1. Ru(acac)2(CO)₂* → Ru(acac)(CO)₂* + acac* step on Ru(101̄5) with 5.9 Al per 100 Å² preadsorbed, 1.69 nm² cell, acac: acetylacetonate: optB88-vdW//rev-vdW-DF2 (remark: the same calculation in rev-vdW-DF2 missed its lab check on clean surfaces' barriers; the barrier may be too high, as the path starts above the reactants' lowest state; the clean surface was searched harder than the layer; an earlier saddle may be higher; the clean surface's value is doubtful; it binds differently on the clean surface) transition-state energy relative to that on the clean surface, both referenced to the gas phase -0.74 eV